Computed values

r²SCAN run on zirconium diselenide, isolated sheet finished: ionization potential (IP) = 6.02 eV
GGA-PBEsol run on ordered MoS₀.₅Se₁.₅, isolated sheet, -1.6% biaxial strain in its plane (remark: doubtful) finished: ionization potential (IP) = 5.58 eV
GGA-PBE run on Sb₂SeTe₂, isolated sheet, +3% uniaxial strain along a shortest lattice vector, other dimensions held finished: ionization potential (IP) = 5.08 eV
HSE run on As₂Sb₂SeTe₅, isolated sheet (remark: doubtful) finished: ionization potential (IP) = 4.92 eV
r²SCAN run on indium monosulfide, isolated sheet, +1% biaxial strain in its plane finished: ionization potential (IP) = 5.96 eV
DFT-LDA run on Cd₂Cl₃I₅Mg₂, isolated sheet finished: ionization potential (IP) = 6.15 eV
GGA-PBE run on hafnium triselenide, isolated sheet, on the lattice of HfTe3 finished: ionization potential (IP) = 5.28 eV
GGA-PBE run on ZrSSe, sheet (remark: doubtful) finished: ionization potential (IP) = 5.79 eV
r²SCAN run on tin monoxide, isolated sheet, -1.5% uniaxial strain along a shortest lattice vector finished: ionization potential (IP) = 5.76 eV
optB86b-vdW run on HfS₂Se₂Ti, isolated sheet, -0.8% biaxial strain in its plane finished: ionization potential (IP) = 5.65 eV
GGA-PBE run on SSe₅Sn₃, isolated sheet (remark: doubtful) finished: ionization potential (IP) = 6.18 eV
GGA-PBE run on thallium gallium telluride, isolated sheet, -0.75% uniaxial strain in its plane, at right angles to a shortest lattice vector (remark: doubtful) finished: ionization potential (IP) = 4.60 eV